Calculated properties

Calculations on CaPtGeSi2 (space group I4mm) with r2SCAN yield a field gradient Vzz (Pt) of -4.58 ×10²¹ V/m² and a field gradient's asymmetry (Pt) of 0.00.
With r2SCAN+rVV10, we obtain for AuBrCl$_{2}$Rb$_{4}$ (space group I4/mmm, tetragonal) a field gradient Vzz (Au) of 0.00 ×10²¹ V/m².